Calculated properties

HSE06 hybrid DFT predicts that ScPtGa in Pnma (r2SCAN structure, axes b < a < c) has a mean Fermi velocity of 7.23 ×10⁵ m/s.
DFT (PBEsol) gives AlB2-type MgB2 in P6/mmm (r2SCAN structure) a mean Fermi velocity of 9.26 ×10⁵ m/s.
DFT (PBEsol) gives LuAu3 in Pmmn, no. 59 (relaxed using the r2SCAN functional, a the shortest axis and b the longest) a mean Fermi velocity of 8.12 ×10⁵ m/s.
r2SCAN meta-GGA predicts that Ni2Ge in P6_3/mmc, no. 194 (r²SCAN geometry) (remark: the lattice has imaginary phonons at 295 K in one or more functionals) has a mean Fermi velocity of 4.99 ×10⁵ m/s.
r2SCAN meta-GGA gives YAuSi in P6_3/mmc, no. 194 (r²SCAN geometry) a mean Fermi velocity of 5.55 ×10⁵ m/s.
r2SCAN meta-GGA predicts that Zr3Ga5 in Cmcm, no. 63 (r2SCAN-relaxed structure, b < a < c) has a mean Fermi velocity of 4.67 ×10⁵ m/s.
r2SCAN meta-GGA gives LuCoC2 in Amm2, no. 38 (r2SCAN-relaxed structure, a < b < c) a mean Fermi velocity of 2.96 ×10⁵ m/s.
r2SCAN meta-GGA gives Y4PdGa12 in Im-3m, no. 229 (r²SCAN geometry) a mean Fermi velocity of 6.96 ×10⁵ m/s.